crystal & system & theory & remark & result \\
\hline
rutile TiO₂ codoped with 1 Sc_Ti and 1 Cl_O per 16 f.u. & lowest arrangement found, stress-free, space group Cm, the ideal rutile cell's axes a ≤ b, single domain at 0 K and fixed strain & LDA & the same calculation in r2SCAN+rVV10 missed its lab check; the rutile cell can't hold a distortion that may lower it; the cell is polar, so this may be a frozen ferroelectric's response; undoped rutile TiO2 comes out much too soft & large-signal εr (E ∥ c, ±1 MV/cm) 157; change in c-axis polarization on applying 1 MV/cm along c with the stiffer polarity 13.52 μC/cm²; capacitive energy density on charging to 1 MV/cm along +c or −c, whichever is dielectrically stiffer 6.60 J/cm³; P_ind (1 MV/cm, c axis, softer polarity) 14.14 μC/cm²; ESD at 1 MV/cm (along c, softer polarity) 6.99 J/cm³ \\
8-formula-unit BaZrO₃ perovskite supercell with 1 Y substituted for Zr and 1 F for O & lowest arrangement found, stress-free, space group Cm, pseudocubic axes a ≤ b ≤ c, single domain at 0 K and fixed strain & LDA & not checked against measurements; the cell is polar, so this may be a frozen ferroelectric's response & secant permittivity along a between ±1 MV/cm 47.3; field-induced polarization along a at 1 MV/cm (stiffer sense) 4.05 μC/cm²; stored energy density ∫E dP from 0 to 1 MV/cm along a, in the stiffer sense 2.02 J/cm³; dielectric polarisation induced along a by a 1 MV cm⁻¹ field in the higher-permittivity sense 4.14 μC/cm²; ESD at 1 MV/cm along a (softer bias polarity) 2.07 J/cm³ \\
a (001) superlattice of perovskite SrTiO3 and SrHfO3 & 2 and 2 cation planes in turn, stress-free, space group Pmc21, pseudocubic axes a ≤ b, single domain at 0 K and fixed strain & r2SCAN+rVV10 with PBEsol's Born charges and ε∞ & this method missed its lab check; the cell is polar, so this may be a frozen ferroelectric's response; omits the quantum motion that keeps real SrTiO3 non-polar & out-of-plane dielectric constant between fields of ±1 MV/cm 42.0; ΔP⊥ at an out-of-plane field of 1 MV/cm 3.63 μC/cm²; stored energy density U at 1 MV/cm along the stacking direction 1.81 J/cm³ \\
perovskite BaTiO3 with 1 Cd for Ba in 8 formula units & stress-free, space group Amm2, pseudocubic axes a ≤ b ≤ c, single domain at 0 K and fixed strain & LDA & the same calculation in r2SCAN+rVV10 missed its lab check; functionals give different space groups; the cell is polar, so this may be a frozen ferroelectric's response; one mode may be slightly unstable & secant permittivity along a between ±1 MV/cm 171; dielectric polarisation induced along a by a 1 MV cm⁻¹ field 15.08 μC/cm²; ESD at 1 MV/cm along a 5.28 J/cm³ \\
8-formula-unit SrTiO₃ perovskite supercell with 1 Ca substituted for Sr and 1 Zr for Ti & one quasi-random cell, stress-free, space group P1, pseudocubic axes a ≤ b ≤ c, single domain at 0 K and fixed strain & r2SCAN+rVV10 with PBEsol's Born charges and ε∞ & this method missed its lab check; the perovskite cell's tilts and polarity may come from its cation order; seems to include a switch that may be irreversible; the cell is polar, so this may be a frozen ferroelectric's response; omits the quantum motion that keeps real SrTiO3 non-polar & dielectric constant along b between fields of ±1 MV/cm 196; induced polarisation along the b axis at 1 MV/cm, in the stiffer sense 7.79 μC/cm²; ESD at 1 MV/cm along b (stiffer bias polarity) 3.44 J/cm³; induced polarization along b at 1 MV/cm for the field polarity with the larger response 26.70 μC/cm²; charged energy density for a b-axis field of 1 MV/cm with the dielectrically softer polarity 6.91 J/cm³ \\
perovskite-phase BaTiO₃ with 1 yttrium substituted for titanium and 1 hydrogen interstitial for every 8 formula units & lowest arrangement found, stress-free, space group P1, pseudocubic axes a ≤ b ≤ c, single domain at 0 K and fixed strain & GGA-PBEsol & the same calculation in r2SCAN+rVV10 missed its lab check; seems to include a switch that may be irreversible; the cell is polar, so this may be a frozen ferroelectric's response & secant permittivity along a between ±1 MV/cm 82.6; field-induced polarization along a at 1 MV/cm (stiffer sense) 3.93 μC/cm²; stored energy density ∫E dP from 0 to 1 MV/cm along a, in the stiffer sense 1.88 J/cm³; dielectric polarisation induced along a by a 1 MV cm⁻¹ field in the higher-permittivity sense 10.51 μC/cm²; ESD at 1 MV/cm along a (softer bias polarity) 4.47 J/cm³ \\
8-formula-unit BaZrO₃ perovskite supercell with 1 Sc substituted for Zr and 1 F for O & lowest arrangement found, stress-free, space group Pm, pseudocubic axes a ≤ b ≤ c, single domain at 0 K and fixed strain & GGA-PBEsol & not checked against measurements; the cell is polar, so this may be a frozen ferroelectric's response; its symmetry isn't settled & dielectric constant along b between fields of ±1 MV/cm 52.4; induced polarisation along the b axis at 1 MV/cm, in the stiffer sense 4.54 μC/cm²; ESD at 1 MV/cm along b (stiffer bias polarity) 2.25 J/cm³; induced polarization along b at 1 MV/cm for the field polarity with the larger response 4.57 μC/cm²; charged energy density for a b-axis field of 1 MV/cm with the dielectrically softer polarity 2.25 J/cm³ \\
a (100) superlattice of anatase TiO2 and HfO2 & 2 and 2 cation planes in turn, stress-free, space group P2/c, the ideal anatase cell's axes, single domain at 0 K and fixed strain & GGA-PBEsol & the same calculation in r2SCAN+rVV10 missed its lab check; functionals give different space groups & out-of-plane dielectric constant between fields of ±1 MV/cm 24.8; ΔP⊥ at an out-of-plane field of 1 MV/cm 2.10 μC/cm²; stored energy density U at 1 MV/cm along the stacking direction 1.05 J/cm³ \\
perovskite BaZrO₃ supercell of 8 formula units with 1 Ba replaced by La and another 1 by Li & lowest arrangement found, stress-free, space group Pm, pseudocubic axes a ≤ b ≤ c, single domain at 0 K and fixed strain & LDA & not checked against measurements; the field probably drives it into or near another form; the cell is polar, so this may be a frozen ferroelectric's response & large-signal εr (E ∥ c, ±1 MV/cm) 79.2; change in c-axis polarization on applying 1 MV/cm along c with the stiffer polarity 4.99 μC/cm²; capacitive energy density on charging to 1 MV/cm along +c or −c, whichever is dielectrically stiffer 2.53 J/cm³; P_ind (1 MV/cm, c axis, softer polarity) 8.85 μC/cm²; ESD at 1 MV/cm (along c, softer polarity) 5.23 J/cm³ \\
8-formula-unit BaTiO₃ perovskite supercell with 2 Na substituted for Ba and 2 Nb for Ti & one quasi-random cell, stress-free, space group Cm, pseudocubic axes a ≤ b ≤ c, single domain at 0 K and fixed strain & r2SCAN+rVV10 with PBEsol's Born charges and ε∞ & this method missed its lab check; seems to include a switch that may be irreversible; the cell is polar, so this may be a frozen ferroelectric's response & dielectric constant along b between fields of ±1 MV/cm 217; induced polarisation along the b axis at 1 MV/cm, in the stiffer sense 8.57 μC/cm²; ESD at 1 MV/cm along b (stiffer bias polarity) 3.85 J/cm³ \\
(001)-oriented CaTiO₃/CaHfO₃ perovskite superlattice & 1 and 1 cation planes in turn, stress-free, space group P21, pseudocubic axes a ≤ b, single domain at 0 K and fixed strain & r2SCAN+rVV10 with PBEsol's Born charges and ε∞ & this method missed its lab check; the cell is polar, so this may be a frozen ferroelectric's response; r2SCAN+rVV10 overestimates undoped CaTiO3's permittivity & out-of-plane dielectric constant between fields of ±1 MV/cm 39.2; ΔP⊥ at an out-of-plane field of 1 MV/cm 3.38 μC/cm²; stored energy density U at 1 MV/cm along the stacking direction 1.68 J/cm³ \\
perovskite BaZrO₃ supercell of 8 formula units with 1 Zr replaced by Al and another 1 by Ta & lowest arrangement found, stress-free, space group Pm-3m, pseudocubic axes a ≤ b ≤ c, single domain at 0 K and fixed strain & GGA-PBEsol & not checked against measurements; its symmetry isn't settled & large-signal εr (E ∥ c, ±1 MV/cm) 61.7; polarization change ΔP along c under an applied field of 1 MV/cm 5.38 μC/cm²; energy storage density at 1 MV/cm along c 2.63 J/cm³ \\